DFT results

Task: estimate the r2SCAN meta-GGA result for Ti_Si at the Si core of the 90° Shockley partial dislocation in SiC (#216) (Burgers vector 1/6⟨112⟩, line along ⟨110⟩, glide plane (111), core structure: glide set, with the double-period reconstruction, one defect per 12.3 Å of line) (remark: not checked against measurements).
Answer: Fermi level above the bulk VBM at which the defect at the core changes between charge states +2 and +1 0.71 eV and Fermi level above the bulk VBM at which the defect at the core changes between charge states +1 and 0 0.75 eV

Task: estimate the r2SCAN meta-GGA result for S substituting for Si at an undissociated 60° dislocation in Si (#227) (Burgers vector 1/2⟨110⟩, line along ⟨110⟩, glide plane (111), core structure: glide set, with a 5/7 ring and its core atoms paired along the line, one defect per 15.4 Å of line) (remark: not checked against measurements).
Answer: bulk defect level (+2/+1) above Ev 0.23 eV and bulk defect level (+1/0) above Ev 0.58 eV